NiSi<sub>2</sub>(110) with a LaZn(110) overlayer / r2SCAN+rVV10 / work of separation per unit area 3.00 J/m² / shortest interatomic distance across the interface 2.55 angstrom / contact potential across the interface -1.50 eV
Pnma SrZnO2(001) on P42/m La2Pd2O5(100) / r2SCAN+rVV10 / work of separation per unit area 1.67 J/m² / shortest interatomic distance across the interface 2.36 angstrom / interfacial dipole energy 0.292 eV